SevenNet-0 (machine-learned potential) gives Ba3La in P-6m2 a formation energy of 0.08 eV per atom.